1. Pd_2 on clean β-Si3N4(0001), energetically preferred flat adsorption geometry: r²SCAN+rVV10 (remark: the surface is metastable, as it has a lower form) min. d(Pd–Pd), intracluster 2.67 Å, minimum distance to surface N atoms 2.03 Å, net Bader charge of the cluster -0.03 e, net spin magnetization of the cluster by Hirshfeld partitioning 0.0 μ_B, cluster–substrate binding energy excluding the relaxation of the detached cluster (positive = bound) 7.37 eV
2. cluster of 2 Pd atoms on a MoSe2 monolayer, energetically preferred flat adsorption geometry: r²SCAN+rVV10 min. d(Pd–Pd), intracluster 3.13 Å, minimum distance to surface Se atoms 2.39 Å, net Bader charge of the cluster 0.11 e, net spin magnetization of the cluster by Hirshfeld partitioning 0.0 μ_B, cluster–substrate binding energy excluding the relaxation of the detached cluster (positive = bound) 4.29 eV
3. Pd_5 on ML 1T-SnS2, most favorable stacked or standing-up configuration: r²SCAN+rVV10 min. d(Pd–Pd), intracluster 2.75 Å, minimum distance to surface S atoms 2.19 Å, net Bader charge of the cluster 0.61 e, net spin magnetization of the cluster by Hirshfeld partitioning 0.0 μ_B, cluster–substrate binding energy excluding the relaxation of the detached cluster (positive = bound) 9.34 eV